First-principles data

formula & symmetry & system & method & remark & result \\
\hline
hexagonal gallium nitride & - & Ir at an interstitial site, charge +2, spin 1/2, about Cs symmetry, nucleus: N with 4 Ga at 1.89 to 1.95 Å, 4.05 Å from the atom with the most spin & DD-PBE0 on HSE06 geometries & this charge is never the stable one & isotropic ¹⁴N hfcc 7.42 MHz; nitrogen-14 anisotropic hyperfine parameter (A∥ − a)/2 2.24 MHz; ¹⁴N NQCC 0.58 MHz; site spin magnetisation (Voronoi-cell integration) 0.042 electrons \\
wurtzite zinc oxide & No. 186 & Na at the Zn position next to Na at the Zn position, charge -1, spin 1/2, about Cs symmetry, nucleus: Zn with 4 O at 1.93 to 2.00 Å, 4.59 Å from the atom with the most spin, mean of 2 alike & DD-PBE0 on HSE06 geometries & - & ⁶⁷Zn quadrupolar coupling constant C$_{Q}$ -8.47 MHz; site spin magnetisation (Voronoi-cell integration) 0.001 electrons \\